Computed values

CrHfF6 (space group I4/mmm) | SevenNet-0 (machine-learned potential) | lowest optical phonon frequency at Γ (imaginary shown as negative) -51.01 cm-1